formula; system; theory; remark; segregation energy at the most favorable site relative to the corresponding bulk RuAl site, negative if segregating [eV]
interstitial B at the Σ9(221)[1-10] STGB in CsCl-type RuAl; solute coverage 1.25 atoms/nm²; DFT-r2SCAN; not checked against measurements; -1.78